Calculated properties

Calculations on Ba₄Cl₄ISb (space group Cm) (+1.5% axial strain in the [010] direction) with GGA-PBEsol yield a lowest zone-centre optic mode frequency (negative when imaginary) of 38.01 1/cm, an average ε∞ of 4.339 and a mean long-wavelength refractive index of 2.083.

Calculations on Ca4N2ClI (space group R-3m) (+2.4% biaxial strain in the (11-20) plane, other dimensions held) with GGA-PBEsol yield a lowest zone-centre optic mode frequency (negative when imaginary) of 55.33 1/cm.

With vdW-DF2, we obtain for C₃Si₂W (space group Imm2) (+1.5% axial strain in the [001] direction) a lowest zone-centre optic mode frequency (negative when imaginary) of 176.4 1/cm.

With r²SCAN, we obtain for MgTe₄Zn₃ (space group P-43m) (-3% (110) biaxial strain) a lowest zone-centre optic mode frequency (negative when imaginary) of 51.31 1/cm, an average ε∞ of 7.062 and a mean long-wavelength refractive index of 2.657.

Calculations on Cd₂STe (space group P3m1) with PET-OMAD-S (machine-learned potential) yield a lowest zone-centre optic mode frequency (negative when imaginary) of 27.52 1/cm.

When CaO2 (tetragonal, I4/mmm) is measured, the refractive index is 1.895 (at 589 nm). Calculations on CaO₂ (space group C2/c) with GGA-PBEsol yield a lowest zone-centre optic mode frequency (negative when imaginary) of 165.4 1/cm, an average ε∞ of 3.484 and a mean long-wavelength refractive index of 1.867.

Calculations on Cd₂S₂Se₃TeZn₄ (space group C2) (lattice fixed to that of Mg₂Zn₄S₂TeSe₃) with r²SCAN yield a lowest zone-centre optic mode frequency (negative when imaginary) of 50.08 1/cm, an average ε∞ of 6.383 and a mean long-wavelength refractive index of 2.526.

Calculations on SSe₅Zr₃ (space group P3m1) (P = 2 GPa) with r²SCAN+D3(BJ) yield a lowest zone-centre optic mode frequency (negative when imaginary) of 28.12 1/cm.

Calculations on Ti2ZnGe3 (space group Amm2) (+2% biaxial strain in the (100) plane) with PET-OMAD-S (machine-learned potential) yield a lowest zone-centre optic mode frequency (negative when imaginary) of 77.36 1/cm.

With GGA-PBEsol, we obtain for Ag₂Br₄Pb (space group C2/m) a lowest zone-centre optic mode frequency (negative when imaginary) of 18.06 1/cm, an average ε∞ of 5.132 and a mean long-wavelength refractive index of 2.265.

Calculations on S₆TiZr (space group Pm) ([010], [001] shear strain component = +5.4%) with rVV10 yield a lowest zone-centre optic mode frequency (negative when imaginary) of 46.92 1/cm.

Calculations on MgCd2ZnSe4 (space group P3m1) with r²SCAN yield a lowest zone-centre optic mode frequency (negative when imaginary) of 28.53 1/cm, an average lattice thermal conductivity at 300 K of 4.942 W/(m K), a phonon thermal conductivity κph in the plane normal to c at 300 K of 5.417 W/(m K) and a direction-averaged lattice contribution to the thermal conductivity at 300 K with every element isotopically pure of 5.072 W/(m K).

With GGA-PBEsol, we obtain for CrTa₄ (space group R-3m) a lowest zone-centre optic mode frequency (negative when imaginary) of 125.2 1/cm.

Calculations on D019 Co₃W (space group P6₃/mmc) (under uniaxial strain of -3% in the [0001] direction, other dimensions fixed) with r²SCAN yield a lowest zone-centre optic mode frequency (negative when imaginary) of 107.2 1/cm.

With HSE, we obtain for AgPtW (space group P4/nmm) (-1.2% (001) biaxial strain) a lowest zone-centre optic mode frequency (negative when imaginary) of 43.55 1/cm.

With PET-MAD-S 1.6 (machine-learned potential), we obtain for Sr2PtPd3 (space group R-3m) (-0.8% biaxial strain in the (10-10) plane) a lowest zone-centre optic mode frequency (negative when imaginary) of 79.25 1/cm.

Calculations on Al₂In₄N₅P (space group P3m1) with GGA-PBEsol yield a lowest zone-centre optic mode frequency (negative when imaginary) of 38.80 1/cm.

Calculations on 1T-S₂Ti with LDA yield a lowest zone-centre optic mode frequency (negative when imaginary) of 194.5 1/cm.

Calculations on CdMgS₂ (space group Pmn2₁) (under uniaxial strain of +2.4% in the [001] direction, other dimensions fixed) with r²SCAN+D3(BJ)-ATM yield a lowest zone-centre optic mode frequency (negative when imaginary) of 50.07 1/cm, an average ε∞ of 4.516 and a mean long-wavelength refractive index of 2.125.

With PET-MAD-S 1.6+D3(BJ) (machine-learned potential), we obtain for 3R-MoSe₂ (space group R3m) (+1.5% axial strain in the [1-100] direction) a lowest zone-centre optic mode frequency (negative when imaginary) of 157.2 1/cm.

Calculations on B19 TiPd (space group Pmma) with EAM (force field) yield a lowest zone-centre optic mode frequency (negative when imaginary) of 77.62 1/cm.

With HSE, we obtain for Cu₃LiTe₄Ti (space group P-43m) a lowest zone-centre optic mode frequency (negative when imaginary) of 55.65 1/cm.

With GGA-PBEsol, we obtain for Ga₂Se₂Te (space group I4₁md) a lowest zone-centre optic mode frequency (negative when imaginary) of 38.77 1/cm, an average lattice thermal conductivity at 300 K of 1.588 W/(m K), a phonon thermal conductivity κph in the plane normal to c at 300 K of 1.629 W/(m K), a lattice thermal conductivity κL along c at 300 K of 1.506 W/(m K) and a direction-averaged lattice contribution to the thermal conductivity at 300 K with every element isotopically pure of 1.604 W/(m K).

Calculations on Al₃AsGa₃Sb₅ (space group P3m1) with GGA-PBEsol yield a lowest zone-centre optic mode frequency (negative when imaginary) of 30.43 1/cm, an average lattice thermal conductivity at 300 K of 19.22 W/(m K), a phonon thermal conductivity κph in the plane normal to c at 300 K of 22.36 W/(m K) and a direction-averaged lattice contribution to the thermal conductivity at 300 K with every element isotopically pure of 19.52 W/(m K).